Calculated properties

At the HSE06 hybrid DFT level, Ta2V3Fe (R-3m) (remark: without LO-TO splitting) shows a highest zone-center phonon frequency of 429 cm-1.